Computed values

Task: estimate the PBEsol on HSE06 geometries result for cobalt at the aluminum position in 2H-AlN (charge -1, spin 3/2, about C3v symmetry, nucleus: Al with 4 N at 1.84 to 1.91 Å, 3.11 Å from the atom with the most spin, mean of 6 alike).
Answer: quadrupole coupling constant CQ(²⁷Al) -4.43 MHz and spin density integrated over the atom's Voronoi cell 0.010 electrons

Task: estimate the r2SCAN on HSE06 geometries result for the complex formed by gallium at the aluminum position and hydrogen at an interstitial site in sapphire (Al₂O₃) (charge 0, spin 1/2, about C3 symmetry, nucleus: Al with 6 O at 1.85 to 1.99 Å, 2.79 Å from the atom with the most spin, mean of 6 alike) (remark: this charge is never the stable one).
Answer: quadrupole coupling constant CQ(²⁷Al) 1.80 MHz and spin density integrated over the atom's Voronoi cell -0.001 electrons